First-principles data

a single Ir adatom at a B step (with a triangular microfacet), with Sn in every second site of its edge, of Ir(111) was studied in RPBE (remark: the same calculation in r2SCAN+rVV10 missed its lab check on metal adatoms; the adatom is metastable, as it's lower once it enters or rearranges the surface; the added element's arrangement is assumed), where its adsorption energy of the adatom attached to the step from the lower terrace, free-atom reference (negative = bound) equals -5.489 eV.

Within r2SCAN+rVV10, a single Ru adatom at a close-packed step of Rh(100) (remark: this method missed its lab check on metal adatoms; the program warned about an electronic state; functionals disagree on its spin; the slab's magnetism may be an artefact) is found to have an adsorption energy of the adatom attached to the step from the lower terrace, free-atom reference (negative = bound) of -5.917 eV.

an Ag monomer at a close-packed step on W(110) was studied in r2SCAN+rVV10 (remark: this method missed its lab check on metal adatoms; the slab's magnetism may be an artefact), where its adsorption energy of the adatom attached to the step from the lower terrace, free-atom reference (negative = bound) equals -3.540 eV.

a single Cu adatom at a close-packed step, with Bi in every second site of its edge, of Cu(100) was studied in GGA-PBEsol (remark: the same calculation in r2SCAN+rVV10 missed its lab check on metal adatoms; the adatom is metastable, as it's lower once it enters or rearranges the surface; the added element's arrangement is assumed), where its adsorption energy of the adatom attached to the step from the lower terrace, free-atom reference (negative = bound) equals -3.720 eV.

a single Ru adatom at a square-microfaceted A step of Ru(0001) whose edge has Cu in every third site was studied in GGA-PBEsol (remark: the same calculation in r2SCAN+rVV10 missed its lab check on metal adatoms; the added element's arrangement is assumed), where its adsorption energy of the adatom attached to the step from the lower terrace, free-atom reference (negative = bound) equals -7.390 eV.

Al/Al(111), single adatom at a B-type step with alternating Al and In edge atoms was studied in GGA-PBEsol (remark: the same calculation in r2SCAN+rVV10 missed its lab check on metal adatoms; the adatom is metastable, as it's lower once it enters or rearranges the surface; the added element's arrangement is assumed), where its adsorption energy of the adatom attached to the step from the lower terrace, free-atom reference (negative = bound) equals -3.420 eV.

an Pt monomer at an A step, the kind with square microfacets, on Pt(111) was studied in GGA-PBEsol (remark: the same calculation in r2SCAN+rVV10 missed its lab check on metal adatoms), where its adsorption energy of the adatom attached to the step from the lower terrace, free-atom reference (negative = bound) equals -6.033 eV.

Within r2SCAN+rVV10, a single Mo adatom at a close-packed step of fcc Co(100) (remark: this method missed its lab check on metal adatoms; the adatom is metastable, as it's lower once it enters or rearranges the surface) is found to have an adsorption energy of the adatom attached to the step from the lower terrace, free-atom reference (negative = bound) of -3.937 eV.